DFT results

vdW-DF-C09 run on Zr4CoIrPt2Cu4Al4 in I-42m (remark: doubtful: it includes the strain energy of another functional's geometry) finished: excess enthalpy over a mechanical mixture of P4̄m2 Zr₂IrPtCu₂Al₂ and P4̄m2 Zr₂CoPtCu₂Al₂ = -3.754 meV per atom